Simulation summary

tetragonal Ce2TiAlO6 in P4/mmm, No. 123 by SevenNet-l3i5 (machine-learned potential) (remark: without LO-TO splitting) => highest phonon wavenumber at q = 0 (without LO–TO splitting) 728 1/cm
trigonal Pt2Au in P-3m1, No. 164 by SevenNet-l3i5 (machine-learned potential) (remark: without LO-TO splitting) => highest phonon wavenumber at q = 0 (without LO–TO splitting) 124 1/cm